First-principles data

PET-OMat-S (machine-learned potential) predicts that Cd2SeTe (R3m) (under biaxial strain of -1.5% in the (0001) plane) has a softest optical mode frequency at q = 0 (negative if unstable) of 30.00 cm^-1.